First-principles data

With ωB97M-V//r²SCAN+rVV10, we obtain for the reaction GaCH3(g) → GaCH3* (adsorption of a growth species) on clean GaN (112̄0) facet (1.14 nm² cell) (remark: not checked against measurements) an adsorption energy (negative if bound) of -2.19 eV.